First-principles data

## Rb$_2$H$_2$S in I4/mmm, tetragonal
HSE06 results
computed E$_g$^dir: 4.269 eV

## Ti4GeSiC2 in P-6m2
HSE06 results
DOS near E$_F$ (about ±0.2 eV): 0.283 states/eV per atom